DFT results

r²SCAN+rVV10 run on orthorhombic TiZrN2 (Pmmn, No. 59) finished: N(E) within ~0.4 eV of E_F = 0.356 states/eV per atom
MS2 run on tetragonal Ru2LaP2 (I4/mmm, No. 139) finished: N(E) within ~0.4 eV of E_F = 0.481 states/eV per atom
SCAN run on orthorhombic PbSn2Si (Pmm2, No. 25), In dopant on a Sn site (next to 2 Pb and 2 Sn), 25% In doping finished: N(E) within ~0.4 eV of E_F = 0.245 states/eV per atom
PBE run on cubic InFe3C (Pm-3m, No. 221) finished: N(E) within ~0.4 eV of E_F = 0.896 states/eV per atom, spin polarisation of the electronic states near the Fermi level = -22.80 %, largest single-site spin moment (m_max) = 1.454 Bohr magnetons
PBEsol run on AgInCr4Se8 (F-43m), neutral Ag-on-Se antisite (next to 3 Cr and 1 In), 28-atom cell finished: N(E) within ~0.4 eV of E_F = 0.186 states/eV per atom, spin polarisation of the electronic states near the Fermi level = 43.19 %, net μ_spin per cell = 24.02 Bohr magnetons, largest single-site spin moment (m_max) = 2.789 Bohr magnetons
PBE run on B27 titanium monosilicide finished: N(E) within ~0.4 eV of E_F = 0.424 states/eV per atom
PBEsol run on orthorhombic Nb3TaO8 (Cmmm, No. 65), neutral Nb-site vacancy (site 1 of 2), cell size N_atoms = 24 finished: N(E) within ~0.4 eV of E_F = 0.210 states/eV per atom
PBE run on PdTaNbS6 (Cm), neutral H interstitial, 27-atom cell finished: N(E) within ~0.4 eV of E_F = 0.171 states/eV per atom
PBEsol run on tetragonal AlZr (P4/mmm, No. 123) finished: N(E) within ~0.4 eV of E_F = 0.711 states/eV per atom, direction-averaged Drude plasma frequency = 5.376 eV, unscreened plasma energy in the basal plane = 5.658 eV, intraband plasma frequency ω_p (E ∥ c) = 4.763 eV, direction-averaged ρλ = 9.488 10⁻¹⁶ Ω m², resistivity–mean free path product in the basal plane = 8.435 10⁻¹⁶ Ω m²
AM05 run on rock salt lanthanum monoxide, F dopant on an O site, 1 in every 16 substituted finished: N(E) within ~0.4 eV of E_F = 0.448 states/eV per atom
r2SCAN run on trigonal GaLaMg (P31m, No. 157), Sn dopant on a Mg site, 1 in every 9 substituted finished: N(E) within ~0.4 eV of E_F = 0.506 states/eV per atom
PBE run on rhombohedral NbTi7C4 (R3m, No. 160) finished: N(E) within ~0.4 eV of E_F = 0.571 states/eV per atom
PBE run on trigonal Nb2W (P-3m1, No. 164), (0001) biaxial strain ε = +1% (a {111} plane of the underlying cubic structure) finished: N(E) within ~0.4 eV of E_F = 0.906 states/eV per atom
rev-vdW-DF2 run on hexagonal TaCrSe4 (P-6m2, No. 187) (remark: doubtful) finished: N(E) within ~0.4 eV of E_F = 0.481 states/eV per atom
optB88-vdW run on trigonal Ti2ZrN3 (P-3m1, No. 164), neutral Zr-on-Ti antisite defect, cell size N_atoms = 24 finished: N(E) within ~0.4 eV of E_F = 0.382 states/eV per atom
PBEsol run on CoNi3Si4 (Pm), Cu substituting for Ni (site 1 of 3), 1 in 12 finished: N(E) within ~0.4 eV of E_F = 0.287 states/eV per atom
PBE+D3 run on orthorhombic PbSnGe2 (Pmm2, No. 25), In dopant on a Sn site, 25% In doping finished: N(E) within ~0.4 eV of E_F = 0.236 states/eV per atom
revPBE+D3(BJ) run on aluminum finished: N(E) within ~0.4 eV of E_F = 0.388 states/eV per atom
PBE run on trigonal SnSiGe2 (P3m1, No. 156), Sb dopant on a Sn site, 1 in every 9 substituted finished: N(E) within ~0.4 eV of E_F = 0.131 states/eV per atom
PBE+D3(BJ) run on η2-AlCu (C2/m) finished: N(E) within ~0.4 eV of E_F = 0.214 states/eV per atom
PBE run on monoclinic TiZr2NbSi4 (Pm, No. 6) finished: N(E) within ~0.4 eV of E_F = 0.436 states/eV per atom
AM05 run on tetragonal PtRh (P4/mmm, No. 123) finished: N(E) within ~0.4 eV of E_F = 1.566 states/eV per atom
r2SCAN run on cubic Si4Ge3C (P-43m, No. 215), neutral C-on-Si antisite defect, cell size N_atoms = 32 finished: N(E) within ~0.4 eV of E_F = 0.082 states/eV per atom
LDA run on orthorhombic Ru5Si3 (Pbam, No. 55) finished: N(E) within ~0.4 eV of E_F = 0.711 states/eV per atom